Calculated properties

crystal  space group  case  method  result
HgTlAlSeTe₃  P1, No. 1  -  AM05  mh* (harmonic average over directions) 0.139 m0
Ti₆Al₂O  P3̄m1, No. 164  using the Ti₆In₂O cell parameters  DFT-HSE06  lowest zone-center optical phonon frequency (negative if imaginary) 126.0 cm⁻¹
SrSnS₂  Pm, No. 6  -  PET-OMat-S (machine-learned potential)  ΔEf -1.30 eV/atom
NbRh₂Hg  Fmmm, No. 69  -  DFT-r2SCAN  electronic density of states near the Fermi level (within about 0.4 eV) 0.416 states/eV per atom; highest Γ-point phonon frequency of the simulation cell 212.8 cm⁻¹